First-principles data

According to r²SCAN, tetragonal Zr2RuCu [#123] has a width of hyperbolic range of 0.00 eV and a mean interband ε2 from 800 to 2500 nm of 31.
At the r²SCAN level, orthorhombic SrAg3In [#74] shows a width of hyperbolic range of 0.00 eV and a mean interband ε2 from 800 to 2500 nm of 41.
At the r²SCAN level, tetragonal Hf3TaRh2 [#123] shows a width of hyperbolic range of 0.00 eV and a mean interband ε2 from 800 to 2500 nm of 46.
At the r²SCAN level, tetragonal ScZr2Cu [#99] shows a width of hyperbolic range of 0.00 eV and a mean interband ε2 from 800 to 2500 nm of 50.